First-principles data

crystal, system, functional, remark, result
gaseous Ir(C5Me5)(C2H4)2, name: bis(ethylene)(pentamethylcyclopentadienyl)iridium, PBE0-D3(BJ)//ωB97X-D3(BJ), not checked against measurements, vertical ionization energy 6.83 eV; adiabatic ionization energy 6.41 eV
gaseous LaMe2, name: dimethyllanthanum, CCSD(T)//ωB97X-D3(BJ), not checked against measurements, vertical ionization energy 5.34 eV; adiabatic ionization energy 5.21 eV; vertical electron affinity 0.96 eV; adiabatic electron affinity 1.01 eV; anion vertical detachment energy 1.01 eV
gaseous MgH(NHMe), name: hydrido(methylamido)magnesium, r2SCAN-D4//ωB97X-D3(BJ), not checked against measurements, vertical ionization energy 7.86 eV; adiabatic ionization energy 7.57 eV; adiabatic electron affinity 0.36 eV; anion vertical detachment energy 0.84 eV
gaseous B(NMe2), name: (dimethylamido)boron, CCSD(T)//ωB97X-D3(BJ), -, vertical ionization energy 8.53 eV
gaseous GeMe(NH2)3, name: triamino(methyl)germane, CCSD(T)//ωB97X-D3(BJ), not checked against measurements, vertical ionization energy 9.12 eV; adiabatic ionization energy 8.48 eV
gaseous GeF(dmamp), name: (1-dimethylamino-2-methyl-2-propoxo)fluorogermanium, r2SCAN-D4//ωB97X-D3(BJ), not checked against measurements, vertical ionization energy 8.42 eV; adiabatic ionization energy 7.88 eV
gaseous SiCl4(NHMe2), name: tetrachloro(dimethylamine)silicon, r2SCAN-D4//ωB97X-D3(BJ), not checked against measurements, vertical ionization energy 9.73 eV; adiabatic ionization energy (the cation is in loosely held pieces) 7.74 eV; adiabatic electron affinity 0.96 eV; anion vertical detachment energy 2.26 eV
gaseous Se(vinyl)Cl, name: chloro(vinyl)selenium, PBE0-D3(BJ)//ωB97X-D3(BJ), not checked against measurements, vertical ionization energy 8.53 eV; adiabatic ionization energy 8.44 eV; vertical electron affinity 0.36 eV; adiabatic electron affinity 1.68 eV; anion vertical detachment energy 3.04 eV
gaseous SnMeCl, name: chloro(methyl)tin, B2GP-PLYP-D3(BJ)//ωB97X-D3(BJ), not checked against measurements, vertical ionization energy 8.80 eV; adiabatic ionization energy 8.52 eV; vertical electron affinity 0.98 eV; adiabatic electron affinity 1.15 eV; anion vertical detachment energy 1.23 eV
gaseous Al(iPr), name: isopropylaluminium, PBE0-D3(BJ)//ωB97X-D3(BJ), -, vertical ionization energy 7.24 eV; adiabatic ionization energy 7.05 eV
gaseous WOS, name: oxosulfidotungsten, B2GP-PLYP-D3(BJ)//ωB97X-D3(BJ), not checked against measurements; a ground state's spin is unsure; spin-contaminated, vertical ionization energy 8.44 eV; adiabatic ionization energy 8.32 eV
gaseous As(NH2)2, name: diamidoarsenic, r2SCAN-D4//ωB97X-D3(BJ), not checked against measurements, vertical ionization energy 6.99 eV; adiabatic ionization energy 6.39 eV; adiabatic electron affinity 0.50 eV; anion vertical detachment energy 0.83 eV